Relaxed structures from a DFT study of an O vacancy near the interface of amorphous Al2O3 on ZnO(11-20)

They can include metastable forms and reference structures, such as a clean host or a free molecule. Learned potentials proposed many of the starting structures, and made any amorphous part.

A periodic cell (Al50O138Zn64, charge +1, net moment 1 μB), relaxed in HSE06:
252
Lattice="11.2082 0 0 0 10.4233 0 0 0 24.4161" pbc="T T T"
Zn 7.558 2.665 0.241
O 9.591 1.74 0.523
O 3.92 7.159 0.488
O 7.555 4.58 0.63
Zn 3.811 5.149 0.59
O 7.515 10.049 0.614
Zn 1.809 2.599 0.718
O 1.813 4.621 0.685
Zn 9.487 10.217 0.696
O 3.75 2.093 0.8
Zn 1.984 7.931 0.769
O 1.974 9.827 0.792
Zn 3.72 0.084 0.919
O 9.413 7.267 0.896
Zn 7.58 7.951 0.853
Zn 9.286 5.234 0.966
O 6.694 2.088 2.195
Zn 10.319 2.509 2.236
Zn 6.629 5.169 2.21
Zn 6.678 0.138 2.33
O 1.012 1.976 2.344
O 4.709 4.646 2.253
Zn 4.801 7.8 2.265
O 4.836 9.792 2.326
Zn 4.844 2.676 2.374
O 10.389 4.508 2.369
Zn 1.018 5.209 2.45
O 1.106 7.169 2.395
O 6.649 7.174 2.355
O 10.371 9.775 2.384
Zn 1.024 10.407 2.354
Zn 10.464 7.82 2.469
O 3.882 1.962 3.929
O 9.457 1.96 3.913
Zn 7.593 2.618 3.863
O 7.567 4.594 3.89
Zn 3.864 5.218 3.943
O 3.888 7.197 3.903
O 7.588 9.779 3.897
Zn 2.001 2.565 3.96
O 2.008 4.549 3.979
Zn 9.443 5.159 4.01
O 9.471 7.142 4.013
Zn 2.023 7.822 4.014
Zn 7.599 7.788 3.972
O 2.005 9.795 3.974
Zn 3.88 10.398 3.967
Zn 9.451 10.405 4.003
O 6.699 1.95 5.511
Zn 10.417 2.554 5.545
O 4.805 4.559 5.541
Zn 6.679 5.18 5.541
O 1.084 1.944 5.585
Zn 4.827 2.575 5.556
O 10.421 4.534 5.588
Zn 1.08 5.165 5.619
O 1.091 7.148 5.612
O 6.687 7.16 5.595
Zn 4.822 7.784 5.556
Zn 10.425 7.772 5.619
O 4.825 9.762 5.558
O 10.414 9.754 5.591
Zn 1.074 10.386 5.603
Zn 6.694 10.389 5.556
Zn 7.647 2.543 7.14
O 7.632 4.525 7.137
O 3.91 1.933 7.171
O 9.518 1.915 7.183
Zn 2.036 2.552 7.208
O 2.028 4.532 7.219
Zn 9.505 5.136 7.234
Zn 3.895 5.161 7.189
O 3.906 7.142 7.182
O 9.505 7.119 7.227
Zn 2.035 7.762 7.236
Zn 7.638 7.759 7.215
O 2.028 9.743 7.198
O 7.639 9.738 7.156
Zn 3.897 10.374 7.184
Zn 9.505 10.357 7.243
O 6.746 1.902 8.78
Zn 4.881 2.546 8.773
Zn 10.469 2.508 8.804
O 4.838 4.529 8.804
O 10.454 4.489 8.837
Zn 6.712 5.142 8.761
Zn 10.467 7.735 8.825
Zn 4.856 7.757 8.799
O 4.852 9.733 8.777
Zn 6.728 10.341 8.799
Zn 1.105 10.362 8.828
O 1.143 1.923 8.854
Zn 1.113 5.121 8.868
O 1.13 7.108 8.871
O 6.725 7.121 8.857
O 10.453 9.714 8.852
O 7.665 4.482 10.33
O 9.581 1.825 10.437
O 3.987 1.927 10.399
Zn 7.72 2.502 10.371
Zn 3.92 5.134 10.436
O 3.961 7.115 10.433
O 9.558 7.06 10.431
O 2.049 9.707 10.405
O 7.691 9.672 10.37
Zn 3.907 10.363 10.385
Zn 2.117 2.535 10.466
O 2.047 4.527 10.495
Zn 9.542 5.066 10.495
Zn 2.092 7.741 10.46
Zn 7.693 7.705 10.465
Zn 9.566 10.251 10.547
Zn 10.62 2.37 12.005
Zn 6.814 5.082 12.01
O 4.929 9.735 11.952
O 1.299 1.798 12.133
O 6.802 1.837 12.053
Zn 4.894 2.491 12.064
O 10.533 4.346 12.087
O 4.906 4.514 12.091
Zn 10.468 7.611 12.081
Zn 4.887 7.741 12.066
Zn 1.199 10.24 12.138
Zn 6.818 10.228 12.067
Zn 1.167 5.09 12.225
O 6.744 7.068 12.248
O 1.226 7.154 12.236
O 10.52 9.598 12.206
O 8.023 4.134 13.141
O 9.236 6.512 13.22
O 8.068 9.27 13.206
O 2.663 9.419 13.22
O 9.312 1.542 13.428
O 3.73 1.616 13.373
Al 7.767 2.455 13.434
O 2.479 4.181 13.412
O 3.765 6.783 13.408
Al 4.15 10.333 13.53
Al 9.672 4.825 13.648
Al 4.024 5.028 13.598
Al 7.867 7.565 13.587
Al 2.303 7.758 13.568
Al 2.175 2.404 13.709
Al 9.6 9.953 13.893
O 0.6 2.872 14.388
O 0.225 5.543 14.359
O 5.519 10.014 14.507
O 11.109 0.282 14.591
O 6.815 2.02 14.843
O 9.954 8.352 14.82
Al 10.405 1.962 14.851
O 4.94 4.247 14.872
O 9.537 3.712 15.084
Al 11.156 7.078 15.134
O 1.377 8.123 15.075
Al 1.308 4.351 15.304
O 7.533 7.34 15.345
Al 6.805 0.286 15.39
O 8.568 10.391 15.53
Al 1.027 9.87 15.648
O 2.452 0.392 15.71
O 2.754 5.576 15.72
O 2.533 3.022 15.831
Al 6.178 3.241 15.968
Al 3.804 4.186 16.273
O 6.882 4.873 16.283
O 4.998 7.734 16.347
Al 8.994 7.836 16.257
Al 6.32 6.545 16.444
O 10.14 1.84 16.626
O 10.32 6.69 16.637
Al 3.174 1.548 16.844
Al 9.979 3.602 16.782
O 0.371 4.384 16.886
O 4.684 2.724 16.955
Al 3.447 6.779 16.973
O 6.377 0.097 17.086
Al 9.482 0.204 17.077
O 11.116 9.741 17.133
O 7.319 2.768 17.386
O 4.555 5.419 17.486
Al 5.035 9.164 17.604
O 1.719 6.859 17.724
O 8.758 8.812 17.695
O 3.96 0.116 17.838
Al 7.443 4.601 17.936
Al 0.193 5.922 17.96
O 7.217 6.607 18.02
Al 7.045 1.28 18.242
O 9.222 4.485 18.151
O 2.151 1.625 18.429
O 3.846 7.969 18.387
O 8.716 0.715 18.677
Al 11.094 9.009 18.74
O 2.786 4.187 18.873
Al 7.595 8.119 18.859
Al 4.507 4.529 19.036
Al 1.349 3.079 19.096
O 10.683 7.321 19.134
Al 2.341 7.705 19.132
O 6.147 9.123 19.133
Al 2.835 0.159 19.159
O 6.261 4.205 19.243
O 1.583 9.295 19.296
O 10.878 2.445 19.398
O 0.427 4.793 19.413
Al 10.001 4.044 19.743
O 6.323 1.496 19.934
Al 9.63 1.409 20.059
O 8.644 2.882 20.277
Al 5.729 10.273 20.433
Al 6.963 3.176 20.52
O 2.179 6.695 20.475
O 8.167 7.811 20.494
Al 2.304 4.848 20.644
O 3.92 10.308 20.625
Al 9.793 7.045 20.663
O 4.18 4.779 20.78
O 1.787 3.063 20.872
O 9.527 5.31 20.925
O 11.057 7.908 21.695
O 10.062 0.929 21.806
O 6.892 4.411 21.817
O 6.628 9.666 21.833
O 1.395 0.131 22.008
Al 5.287 5.098 22.095
O 5.472 6.856 22.135
Al 1.614 7.158 22.109
Al 7.1 7.816 22.105
Al 10.969 9.784 22.118
Al 1.693 1.941 22.158
O 1.752 5.329 22.326
Al 3.176 10.109 22.312
Al 8.683 4.948 22.505
O 2.953 8.285 22.52
O 3.334 1.557 22.674
O 8.527 6.851 22.75
O 8.868 3.265 22.968
Al 10.097 2.138 23.278
O 0.635 2.548 23.437
Al 4.588 7.924 23.402
O 4.614 4.169 23.47
O 6.133 1.577 23.618
Al 4.561 2.394 23.65
O 10.276 5.359 23.618
O 10.178 9.224 23.587
O 4.52 9.809 23.571
Al 6.351 10.167 23.604
Al 10.151 7.381 23.651
Al 0.819 5.215 23.766
O 6.397 8.25 23.792
O 0.827 7.068 23.857

A periodic cell (Al50O138Zn64), relaxed in HSE06:
252
Lattice="11.2082 0 0 0 10.4233 0 0 0 24.4161" pbc="T T T"
Zn 7.552 2.696 0.229
O 9.641 1.743 0.535
O 3.939 7.17 0.496
Zn 3.826 5.162 0.595
O 7.551 10.051 0.579
Zn 9.548 10.203 0.567
Zn 1.835 2.615 0.738
O 1.846 4.628 0.717
O 7.569 4.596 0.691
O 3.769 2.096 0.817
O 9.47 7.305 0.818
Zn 1.996 7.933 0.769
Zn 7.622 7.936 0.8
O 2 9.829 0.815
Zn 3.745 0.086 0.913
Zn 9.315 5.267 0.908
O 6.71 2.089 2.199
Zn 10.331 2.527 2.225
Zn 6.642 5.196 2.239
Zn 4.828 7.814 2.249
Zn 6.722 0.136 2.293
O 4.724 4.658 2.269
O 6.683 7.202 2.339
O 4.866 9.806 2.327
O 10.377 9.789 2.326
O 1.028 1.988 2.361
Zn 4.867 2.687 2.377
O 10.397 4.531 2.35
O 1.12 7.186 2.418
Zn 10.476 7.831 2.418
Zn 1.029 10.419 2.352
Zn 1.029 5.228 2.45
O 3.897 1.978 3.938
O 9.476 1.974 3.913
Zn 7.609 2.628 3.857
O 7.582 4.605 3.914
Zn 3.872 5.235 3.945
O 3.91 7.215 3.9
O 7.608 9.798 3.893
Zn 2.015 2.58 3.967
O 2.017 4.564 3.99
Zn 9.459 5.175 3.986
O 9.49 7.161 3.987
Zn 2.042 7.841 4.017
Zn 7.619 7.809 3.958
O 2.021 9.815 3.982
Zn 3.9 10.412 3.955
Zn 9.476 10.416 3.956
O 6.712 1.966 5.516
Zn 10.426 2.569 5.542
Zn 6.69 5.196 5.55
Zn 6.711 10.405 5.544
O 1.095 1.961 5.597
Zn 4.84 2.591 5.56
O 4.814 4.576 5.551
O 10.428 4.551 5.584
Zn 1.087 5.182 5.62
O 1.104 7.166 5.619
O 6.703 7.178 5.589
Zn 4.837 7.8 5.553
Zn 10.435 7.787 5.598
O 4.839 9.779 5.559
O 10.422 9.771 5.574
Zn 1.084 10.403 5.603
Zn 7.657 2.555 7.145
O 7.64 4.538 7.149
O 3.918 1.948 7.178
O 9.529 1.929 7.188
Zn 2.043 2.565 7.22
O 2.033 4.547 7.226
Zn 3.899 5.175 7.193
Zn 9.514 5.151 7.229
O 9.516 7.136 7.217
O 3.915 7.157 7.182
Zn 2.042 7.777 7.243
Zn 7.648 7.774 7.213
O 2.034 9.759 7.206
O 7.647 9.753 7.156
Zn 3.905 10.388 7.179
Zn 9.517 10.368 7.231
O 6.753 1.912 8.785
Zn 10.473 2.517 8.815
Zn 4.886 2.555 8.784
O 4.842 4.539 8.81
O 10.453 4.5 8.84
Zn 6.716 5.153 8.768
Zn 10.469 7.746 8.825
Zn 4.86 7.768 8.804
O 4.858 9.745 8.776
Zn 1.107 10.373 8.837
Zn 6.736 10.35 8.801
O 1.15 1.934 8.867
Zn 1.113 5.131 8.873
O 1.133 7.12 8.877
O 6.731 7.134 8.857
O 10.453 9.726 8.854
O 7.665 4.486 10.335
O 9.589 1.83 10.449
O 3.988 1.934 10.408
Zn 7.726 2.504 10.383
Zn 3.915 5.135 10.441
O 3.957 7.118 10.432
O 9.56 7.069 10.431
O 2.046 9.713 10.415
O 7.695 9.68 10.374
Zn 3.903 10.37 10.381
Zn 2.114 2.536 10.494
O 2.043 4.531 10.498
Zn 9.542 5.072 10.503
Zn 2.087 7.746 10.477
Zn 7.693 7.713 10.474
Zn 9.573 10.256 10.562
O 4.928 9.729 11.937
Zn 10.628 2.366 12.031
Zn 6.806 5.077 12.018
O 6.799 1.833 12.054
Zn 4.888 2.491 12.084
O 10.528 4.346 12.091
O 4.897 4.515 12.096
Zn 10.461 7.612 12.095
Zn 4.873 7.735 12.075
Zn 6.817 10.223 12.079
O 1.305 1.789 12.157
Zn 1.159 5.089 12.233
O 6.733 7.063 12.243
O 1.22 7.154 12.248
O 10.523 9.596 12.223
Zn 1.202 10.237 12.164
O 8.018 4.125 13.139
O 9.224 6.502 13.211
O 8.073 9.251 13.195
O 2.67 9.404 13.223
O 9.308 1.534 13.431
O 3.728 1.601 13.388
Al 7.764 2.446 13.442
O 2.467 4.169 13.4
O 3.748 6.779 13.413
Al 4.154 10.319 13.516
Al 4.002 5.024 13.604
Al 7.856 7.551 13.59
Al 2.285 7.756 13.597
Al 9.665 4.818 13.658
Al 2.178 2.397 13.766
Al 9.586 9.937 13.923
O 0.571 2.867 14.381
O 0.21 5.546 14.366
O 5.532 9.993 14.477
O 11.085 0.258 14.641
O 6.791 2.008 14.833
O 9.927 8.332 14.849
Al 10.388 1.945 14.867
O 4.921 4.224 14.861
O 9.522 3.707 15.091
O 1.351 8.124 15.101
Al 11.139 7.071 15.167
Al 1.279 4.346 15.311
O 7.508 7.308 15.334
Al 6.789 0.276 15.395
O 8.549 10.395 15.521
O 2.406 0.374 15.747
O 2.742 5.554 15.706
O 2.521 2.994 15.782
Al 0.972 9.858 15.752
Al 6.156 3.223 15.964
Al 3.784 4.164 16.259
O 6.86 4.855 16.267
O 4.974 7.718 16.339
Al 8.958 7.795 16.279
Al 6.292 6.523 16.44
O 10.115 1.826 16.628
O 10.284 6.652 16.648
Al 9.974 3.586 16.793
Al 3.158 1.522 16.861
O 4.652 2.705 16.945
O 0.365 4.374 16.892
Al 3.433 6.756 16.98
O 6.337 0.088 17.079
Al 9.452 0.172 17.094
O 11.081 9.742 17.254
O 7.279 2.75 17.372
O 4.546 5.392 17.469
Al 5.013 9.14 17.619
O 1.72 6.828 17.713
O 8.658 8.802 17.662
O 3.944 0.097 17.853
Al 7.42 4.581 17.923
Al 0.174 5.948 17.983
O 7.19 6.579 18.012
O 9.189 4.459 18.141
Al 7.025 1.264 18.237
O 2.159 1.637 18.442
O 3.838 7.929 18.391
O 8.68 0.713 18.654
O 2.769 4.194 18.87
Al 7.567 8.092 18.865
Al 4.496 4.512 19.031
Al 11.059 9.169 19.002
Al 1.325 3.09 19.093
O 10.694 7.378 19.13
Al 2.314 7.695 19.125
O 6.124 9.104 19.14
Al 2.841 0.174 19.193
O 6.247 4.183 19.233
O 10.864 2.437 19.347
O 1.633 9.299 19.327
O 0.383 4.797 19.41
Al 9.966 4 19.729
O 6.298 1.483 19.924
Al 9.674 1.329 20.052
O 8.64 2.824 20.276
Al 5.726 10.264 20.438
Al 6.965 3.15 20.508
O 2.179 6.678 20.473
O 8.145 7.753 20.49
Al 9.796 6.994 20.622
O 3.928 10.327 20.648
Al 2.316 4.842 20.657
O 4.182 4.755 20.775
O 1.761 3.072 20.867
O 9.463 5.27 20.888
O 6.872 4.384 21.802
O 11.032 7.641 21.762
O 6.635 9.655 21.826
O 10.098 1.117 21.867
Al 10.881 9.887 21.877
O 1.382 0.165 21.995
Al 5.281 5.087 22.091
O 5.455 6.845 22.136
Al 1.61 7.124 22.123
Al 7.094 7.792 22.102
Al 1.663 1.964 22.17
Al 3.144 10.12 22.315
O 1.822 5.306 22.354
Al 8.654 4.954 22.483
O 2.94 8.288 22.52
O 3.309 1.578 22.696
O 8.468 6.8 22.775
O 8.818 3.303 23.047
Al 10.113 2.226 23.308
Al 4.577 7.93 23.392
O 10.166 9.242 23.403
O 0.659 2.669 23.463
O 4.624 4.17 23.483
Al 10.213 7.386 23.534
O 6.128 1.575 23.622
O 10.306 5.346 23.577
O 4.515 9.818 23.561
Al 6.357 10.164 23.592
Al 4.557 2.395 23.653
Al 0.845 5.171 23.767
O 6.382 8.254 23.79
O 0.874 7.032 23.899
